HSE06 gives B substituting for C adjacent to Mg substituting for Si in 4H-silicon carbide (on the hexagonal site of Si and the quasi-cubic site of C, net spin 2 μB at charge +1 and 1 μB at charge 0, in a metastable form at charge +1) (remark: one charge is never the lowest (negative U)) a mass-weighted displacement ΔQ between the charge states (+1/0) of 0.76 amu^½ Å and a largest displacement of an atom between the charge states (+1/0) of 0.06 Å.

HISS predicts that a missing Al atom in theta-aluminium oxide (C2/m) (on the Al site with 4 O neighbours at a mean 1.77 Å, net spin 3 μB at charge +2 and 2 μB at charge +1) (remark: the same atoms are lower as another defect; the spin is unsure) has a mass-weighted displacement ΔQ between the charge states (+2/+1) of 1.96 amu^½ Å and a largest displacement of an atom between the charge states (+2/+1) of 0.20 Å.